{"formula": "a-InGaZnO4", "case": "O atom (bonded to 3 In and 1 Ga; 2.85 Å from the defect) at interstitial H (charge -1; as a hydroxyl; nearest metals Ga at 2.6 Å, Zn at 2.6 Å, Zn at 2.8 Å, In at 2.9 Å and In at 3.1 Å)", "xc": "r2SCAN", "remark": "such values missed their lab check; a learned potential made the glass; metals trap two of the electrons, and in HSE06 such forms are almost never as stable as charge +1", "¹⁷O QCC (C_Q) [MHz]": 2.73, "quadrupolar asymmetry": 0.87}